Simulation summary

SiO2 on the polar faces of 4H-SiC, C atom (bonded to 2 H at 1.08 to 1.10 Å and 2 Si at 1.95 to 1.98 Å; bonded to the added H; 0.7 Å into the amorphous SiO2 from the interface at the Si face (0001) of 4H-SiC) at interstitial H (charge +1; 1.1 Å into the amorphous SiO2 from the interface at the Si face (0001) of 4H-SiC) in a stack by HSE06 ΔSCF (remark: atoms' shifts narrowly missed their lab check; one small model of the interface) => C 1s core-level shift relative to the same atom in the defect-free structure 0.50 eV
Cu (space group Fm-3m), interstitial C paired with V substituting for Cu, 108-site supercell, pair separation 3.06 Å, 3 common host neighbors, C coordinated by 6 Cu by r²SCAN (remark: not checked against measurements) => binding energy (positive for attraction) 0.048 eV